Computed values

| crystal | case | theory | remark | result |
|---|---|---|---|---|
| a-Al2O3/a-InGa3Zn2O8 stack | added Sn atom (bonded to 3 O at 2.07 to 2.28 Å; 0.8 Å into the amorphous InGa3Zn2O8 from the interface) at Sn on Ga's site with added H (charge 0; 1.1 Å into the amorphous InGa3Zn2O8 from the interface) in a stack | r2SCAN ΔSCF on HSE06 geometries | atoms' shifts narrowly missed their lab check; one small model of the interface | core-level Sn 3d5/2 binding energy (from the valence band maximum of amorphous InGa3Zn2O8, calibrated to one measured line) 484.44 eV |
| clean Cu(111) | Sn atom (in H2Sn; bonded to 2 H, and to 3 Cu of the surface) of reacted SnH4 (split into H2Sn (on Cu) and 2 × H (on Cu)), surface coverage 1.14 nm⁻² | r2SCAN ΔSCF on r2SCAN+rVV10 geometries | its lab check passed, but had no case like this; its calibration, in a metal, may not carry over; other products may be lower | core-level Sn 3d5/2 binding energy (from the Fermi level, calibrated to one measured line) 484.92 eV |
| hydroxylated rutile SnO2(110), with 4.7 terminal OH and 4.7 bridging OH per nm² | surface Sn atom (bonded to 5 O, and to N of the adsorbate; 1.9 Å below the adsorbate-free surface's top heavy atom) beside the adsorbed product of the step OH* + N2H4 → NHNH2* + H2O, coverage 0.78 per nm² | PBEsol ΔSCF on r2SCAN+rVV10 geometries | its lab check passed, but had no case like this; its calibration, in a metal, may not carry over; the product may have lower forms | core-level Sn 3d5/2 binding energy (from the vacuum level of the adsorbate-free surface, calibrated to one measured line) 491.74 eV |
| Si(100)-(2×1):H,OH with one of each on every dimer and all OH along the same edge of the row | Sn atom (in C6H18N3Sn; bonded to 3 N, and to O of the surface) of the adsorbed product of the step O-H* + Sn(NMe2)4 → O-Sn(NMe2)3* + HNMe2, surface coverage 0.85 nm⁻² | PBEsol ΔSCF on r2SCAN+rVV10 geometries | its lab check passed, but had no case like this; the surface is metastable, as it has a lower form; its calibration, in a metal, may not carry over; the product may have lower forms; less sure, as electrons probably drifted into a level that the hole pulls down | core-level Sn 3d5/2 binding energy (from the vacuum level of the adsorbate-free surface, calibrated to one measured line) 491.21 eV |
| clean wurtzite ZnO(10-10) | Sn atom (in C6H18N3Sn; bonded to 3 N, and to 2 O of the surface) of the adsorbed product of the step Sn(NMe2)4 → Sn(NMe2)3* + NMe2*, surface coverage 0.75 nm⁻² | r2SCAN ΔSCF on r2SCAN+rVV10 geometries | its lab check passed, but had no case like this; its calibration, in a metal, may not carry over; the product may have lower forms | core-level Sn 3d5/2 binding energy (from the vacuum level of the adsorbate-free surface, calibrated to one measured line) 492.11 eV |